First-principles data

1. Ruddlesden-Popper Sr5Ti4O13 with 2 Sr replaced by K and 2 Ti replaced by Ta per 2 formula units, lowest-energy config. found, stress σ = 0, s.g. C2: r2SCAN+rVV10 (remark: not checked against measurements) effective coordination number of K 8.7, largest displacement of K from its ideal site 0.14 Å, mean bond length of Ti 1.946 Å, shortest bond of Ti 1.782 Å, effective coordination number of Ti 5.8, largest displacement of Ti from its ideal site 0.21 Å